First-principles data

Calculations on adsorbed SiH2Br on Si-terminated NbSi2(10-12) with optB88-vdW//rev-vdW-DF2 (remark: the same calculation in rev-vdW-DF2 missed its lab check; some starts fell apart, so it may be short-lived) yield a ΔEf (vs. SiH4(g), HBr(g), H2(g)) of -1.65 eV.